compound; symmetry; case; expt.; method; result
In2Zn4AsPN8; Pm; -; -; PET-MAD-S 1.6 (machine-learned potential); "Hill-averaged shear modulus GH 81.13 GPa; polycrystalline Young's modulus (Hill) 209.4 GPa; maximum zone-centre vibrational frequency of the computational cell 858.7 cm⁻¹; ΔH_mix relative to Zn2InPN4 (Pmn21) and Zn2InAsN4 (Pmn21) 4.101 meV atom⁻¹; VRH Poisson's ratio 0.291; isotropic aggregate VP 6.675 km s⁻¹"
Zn2Ni5As; I4/mmm; (100) face, 3.6 Å thick; -; HSE06; density of states within about 0.2 eV of the Fermi energy 0.518 states/eV per atom
rhombohedral perovskite AlLaO3; -; substitutional Pb impurity at the La site, 1 in every 8 substituted; undoped AlLaO3 (perovskite, R-3c): band gap = 5.6 eV; PBEsol; "calculated largest energy gap near the Fermi level 3.850 eV; calculated E_gap (HOMO-LUMO) 0.000 eV"
HgB2SnO6; R-3; -; -; r2SCAN; bulk modulus K 145 GPa